crystal; symmetry; observed; functional; formation energy [eV per atom]
SrSn3S4; Pm; -; DFT (r2SCAN); -1.0
Gd3GaO6; Cmc2_1; -; DFT (r2SCAN); -3.3
Sc2IrO6; P321; -; DFT (r2SCAN); -2.4
MnCoGe; Pnma; -; DFT (r2SCAN); -0.2
Tb3In5S12; P21/m; -; hybrid DFT (HSE06); -1.3
cubic EuF2; -; formation enthalpy = -1188 kJ/mol; DFT (r2SCAN); -4.1
perovskite YScO3; -; -; hybrid DFT (HSE06); -3.7
CuCd2InS4; I-42m; -; DFT (r2SCAN); -0.7